AlNbO4 (space group I41md) was studied in SevenNet-0 (machine-learned potential), where its lowest ω$_{opt}$(Γ) (< 0 if imaginary) equals 125.8 cm-1. Within DFT (PBEsol), rhombohedral YAgAl$_{4}$Ge$_{2}$ (space group R$\bar{3}$m, #166) is found to have a lowest ω$_{opt}$(Γ) (< 0 if imaginary) of 56.64 cm-1. monoclinic ordered In$_{0.6}$Ga$_{0.4}$Te (space group C2/m, #12) was studied in MACE-MPA-0 (machine-learned potential), where its lowest ω$_{opt}$(Γ) (< 0 if imaginary) equals 32.21 cm-1. orthorhombic Rh$_{3}$CuZn$_{2}$ (space group Cmmm, #65) was studied in PET-OMat-S (machine-learned potential), where its lowest ω$_{opt}$(Γ) (< 0 if imaginary) equals 19.04 cm-1. orthorhombic Pt$_{6}$Cu$_{5}$Sb (space group Immm, #71) was studied in DFT (PBEsol), where its lowest ω$_{opt}$(Γ) (< 0 if imaginary) equals 65.56 cm-1. hexagonal Zr$_{4}$SnC$_{2}$Sb (space group P$\bar{6}$m2, #187) was studied in DFT (PBEsol), where its lowest ω$_{opt}$(Γ) (< 0 if imaginary) equals 72.12 cm-1. CsLiI2 (space group P4/nmm) was studied in MACE-MPA-0 (machine-learned potential), where its lowest ω$_{opt}$(Γ) (< 0 if imaginary) equals 21.52 cm-1. Within DFT (PBEsol), monoclinic MgZrTiO$_{5}$ (space group C2/m, #12) is found to have a lowest ω$_{opt}$(Γ) (< 0 if imaginary) of 69.52 cm-1. orthorhombic ordered Cd$_{0.6}$Hg$_{0.4}$Te (space group Imm2, #44) was studied in Stillinger-Weber (force field), where its lowest ω$_{opt}$(Γ) (< 0 if imaginary) equals 37.83 cm-1. Within rVV10, monoclinic YInI$_{6}$ (space group C2, #5) is found to have a lowest ω$_{opt}$(Γ) (< 0 if imaginary) of 35.64 cm-1. Within PET-OMAD-S (machine-learned potential), trigonal In$_{2}$GeSTe$_{2}$ (space group P3m1, #156) is found to have a lowest ω$_{opt}$(Γ) (< 0 if imaginary) of 60.36 cm-1. Within SevenNet-0 (machine-learned potential), rhombohedral Ba$_{2}$Pd$_{6}$GeAs (space group R$\bar{3}$m, #166) is found to have a lowest ω$_{opt}$(Γ) (< 0 if imaginary) of 48.35 cm-1. tetragonal Mn$_{5}$Fe$_{2}$Ni$_{3}$ (space group P4/mmm, #123) was studied in MEAM (force field), where its lowest ω$_{opt}$(Γ) (< 0 if imaginary) equals 81.60 cm-1. Within PET-OMat-S (machine-learned potential), tetragonal SrTaIr$_{2}$Al (space group I$\bar{4}$m2, #119) is found to have a lowest ω$_{opt}$(Γ) (< 0 if imaginary) of 114.4 cm-1. tetragonal NbW$_{5}$Mo$_{4}$ (space group P4/mmm, #123) was studied in DFT (PBEsol), where its lowest ω$_{opt}$(Γ) (< 0 if imaginary) equals 57.97 cm-1. tetragonal WRu$_{2}$Zn (space group P4/mmm, #123) was studied in MACE-MPA-0 (machine-learned potential), where its lowest ω$_{opt}$(Γ) (< 0 if imaginary) equals 94.21 cm-1. tetragonal SrRuGa (space group P4/nmm, #129) was studied in DFT (PBEsol), where its lowest ω$_{opt}$(Γ) (< 0 if imaginary) equals 89.68 cm-1. rhombohedral Ca$_{2}$Pd$_{6}$Si (space group R$\bar{3}$m, #166) was studied in PET-OMat-S (machine-learned potential) (remark: doubtful), where its lowest ω$_{opt}$(Γ) (< 0 if imaginary) equals 86.93 cm-1. orthorhombic HfW$_{2}$RuO$_{8}$ (space group Cmm2, #35) was studied in DFT (PBEsol), where its lowest ω$_{opt}$(Γ) (< 0 if imaginary) equals 119.9 cm-1. Within PET-OMat-S (machine-learned potential), MgPbSSe (space group P-6m2) is found to have a lowest ω$_{opt}$(Γ) (< 0 if imaginary) of 32.09 cm-1. Within optB88-vdW, tetragonal Ca$_{2}$RhN$_{2}$ (space group I4/mmm, #139) is found to have a lowest ω$_{opt}$(Γ) (< 0 if imaginary) of 172.8 cm-1. Within r2SCAN meta-GGA, tetragonal RuCo$_{4}$Si$_{5}$ (space group P4/mmm, #123) is found to have a lowest ω$_{opt}$(Γ) (< 0 if imaginary) of 81.16 cm-1. Within DFT (PBEsol), tetragonal Hf$_{2}$TiNi (space group P4/mmm, #123) is found to have a lowest ω$_{opt}$(Γ) (< 0 if imaginary) of 86.82 cm-1. Within PET-OMat-S (machine-learned potential), TiMn2O6 (space group P-31m) (remark: not the ground state) is found to have a lowest ω$_{opt}$(Γ) (< 0 if imaginary) of 184.2 cm-1. Within DFT (PBEsol), monoclinic Ta$_{2}$Pd$_{4}$Au$_{3}$ (space group C2/m, #12) is found to have a lowest ω$_{opt}$(Γ) (< 0 if imaginary) of 77.41 cm-1. Within rigid-ion Morse (force field), monoclinic Mg$_{4}$NiO$_{5}$ (space group C2/m, #12) is found to have a lowest ω$_{opt}$(Γ) (< 0 if imaginary) of 174.8 cm-1. Within SevenNet-0 (machine-learned potential), Sr2MnTeO6 (space group I4/m) (remark: not the ground state) is found to have a lowest ω$_{opt}$(Γ) (< 0 if imaginary) of -63.56 cm-1. Within DFT (PBEsol), tetragonal Mg$_{3}$MnO$_{4}$ (space group I4/mmm, #139) (remark: not the ground state) is found to have a lowest ω$_{opt}$(Γ) (< 0 if imaginary) of 205.7 cm-1. Within DFT (PBEsol), IrPtGe2 (space group P21/m) is found to have a lowest ω$_{opt}$(Γ) (< 0 if imaginary) of 68.73 cm-1. Within DFT (PBEsol), orthorhombic Ta$_{4}$Ga$_{2}$N (space group Pbam, #55) is found to have a lowest ω$_{opt}$(Γ) (< 0 if imaginary) of 62.10 cm-1. Within DFT (PBEsol), tetragonal Zr$_{4}$Al (space group I4/m, #87) is found to have a lowest ω$_{opt}$(Γ) (< 0 if imaginary) of 47.64 cm-1. Within DFT (PBEsol), tetragonal Nb$_{2}$CrRuN$_{2}$ (space group P4mm, #99) is found to have a lowest ω$_{opt}$(Γ) (< 0 if imaginary) of 133.1 cm-1.